Computed values

Crystal  Symmetry  System  Method  Remark  Result
inverse perovskite InNSc₃  -  (111) in-plane biaxial strain of +1.2%  vdW-DF-cx  -  electronic density of states near the Fermi level (within about 0.2 eV) 0.493 states/eV per atom
orthorhombic scandium niobate  Cmmm, orthorhombic  uniaxial strain ∥ [100]: -1.6%  LDA  -  average electron effective mass 0.81 m_0
tetragonal Au₂CCa₄NRh₂  I4/mmm, tetragonal  -  r2SCAN  -  K0 84 GPa
trigonal GeNiS₃  P-31m, trigonal  -  PBEsol+SOC  doubtful  electronic density of states near the Fermi level (within about 0.2 eV) 0.655 states/eV per atom
monoclinic C₃₄H₂₄Te₂  C2/c, monoclinic  -  LDA  -  orientationally averaged effective hole mass (harmonic average) 1.063 m_0
orthorhombic AsGa₂In₈PSb₈  C222, orthorhombic  -  HSE06  -  theoretical Eg (direct) 0.220 eV
orthorhombic Al₅MnOs₆  Cmmm, orthorhombic  -  PBEsol  -  D_calc 13.85 g/cm3; average nearest-neighbor distance ⟨dNN⟩ 2.572 angstrom; lattice parameter along the a axis 4.222 angstrom; unit-cell edge length b 12.67 angstrom; lattice parameter c 5.968 angstrom; average Os-site bond length (14 nearest neighbors) 2.757 angstrom
PbZn4Se5  I4/mmm  -  PET-OMat-S (machine-learned potential)  -  ΔHf -0.4 eV per atom